compound; symmetry; system; method; energy relative to the unstrained structure [meV atom⁻¹]; average in-plane stress (tensile positive) [GPa]
InNbO₄; No. 65; biaxial ε_∥ = +3.6%, (010) plane; PET-OMat-S (machine-learned potential); 46.63; 14.81
LaLuY2O6; P3m1; -1.5% biaxial strain in the (0001) plane; PBE; 5.301; -4.057